Na1 O3 Sb1 in #63
functional: r2SCAN
ε$_{elec}$ from r2SCAN: 3.42

ZrCoRh2 in Cmcm
functional: r2SCAN
computed energy gap: 0.0 eV

Cu2 N3 Rh1 Sr1 in #25
functional: r2SCAN
mean atomic volume: 15 Å³/atom

Bi1 Mo2 O10 in #11
functional: r²SCAN+rVV10
formation energy per atom: -1.5 eV per atom

Bi2Ge2S5 in Pnma
functional: r²SCAN+rVV10
crystal density: 5.81 g/cm^3
E$_{compound}$ − E$_{competing}$ phases: 54 meV/atom
atomization energy per atom: 3.51 eV per atom

Ga1 Hf1 O5 Sc1 in #58
functional: r2SCAN
computed smallest direct gap: 4.77 eV

Fe5 Sc3 V1 in #15, double counting: fixed, bands: pbesol, kelvin: 600
functional: PBEsol+DMFT at 600 K with a fixed double counting
magnetic-ion PDOS normalized to the total DOS at the poorer DMFT gap edge (0 when the gap is absent or determined by a wide band): 0.00 %

B1 Fe2 Mn1(101) slab in #62
functional: PBEsol
workfunction: 4.2 eV